Calculated properties

wurtzite cadmium sulfide by r2SCAN → shear modulus (Hill average) 16.89 GPa, Young's modulus (Hill average) 46.34 GPa, Poisson's ratio (Hill average) 0.372, longitudinal speed of sound in a polycrystal 4.191 km/s, transverse speed of sound in a polycrystal 1.891 km/s, elastic Debye temperature 216.0 K [lab value: shear modulus = 15 GPa, Young's modulus = 42 GPa, Poisson's ratio = 0.38 (hexagonal, polycrystal, 293 K), longitudinal speed of sound = 4500 m/s (hexagonal, point group 6mm, single crystal, extensional mode), transverse speed of sound = 1.84 km/s (wurtzite), Debye temperature = 219 K (wurtzite, 0 K)]
WTa$_{2}$CN$_{2}$ (Pm, monoclinic) by PET-OMat-S (machine-learned potential) → shear modulus (Hill average) 161.5 GPa, Young's modulus (Hill average) 412.9 GPa, Poisson's ratio (Hill average) 0.279, longitudinal speed of sound in a polycrystal 6.101 km/s, transverse speed of sound in a polycrystal 3.380 km/s, elastic Debye temperature 497.1 K
CuCl (Fm-3m) by PBE+D3(BJ) (remark: doubtful: the result may have an error that comes from the set-up or the analysis) → shear modulus (Hill average) 9.94 GPa, Young's modulus (Hill average) 28.86 GPa, Poisson's ratio (Hill average) 0.452 [lab value: CuCl (F-43m): shear modulus = 8.9 GPa, Young's modulus = 24.8 GPa; CuCl (zincblende, F-43m): Poisson's ratio = 0.396 (Hill average from single-crystal stiffnesses, ultrasonic pulse)]
TiAlCo6 (P4/mmm) by MACE-MPA-0 (machine-learned potential) → shear modulus (Hill average) 55.30 GPa, Young's modulus (Hill average) 149.9 GPa, elastic constant C11 226.8 GPa, elastic constant C12 123.2 GPa, elastic constant C13 166.6 GPa, elastic constant C33 183.3 GPa